formula	case	method	remark	result
the reaction AlH(N(CH3)3)* → Al(N(CH3)3)* + H* on Al-terminated D023-ZrAl3(110)	-	RPBE//rev-vdW-DF2	-	forward barrier E_a,fwd, referenced to the adsorbed reactant 0.34 eV
P21/c ZrO₂ co-doped with 6.25% La on the cation sublattice and 3.12% H on the anion sublattice	zero pressure, one Zr₃₀La₂O₆₂H₂ SQS	HSE06 on r2SCAN+rVV10 geometries	not checked against measurements	theoretical band gap E_g (counting any defect levels) 5.29 eV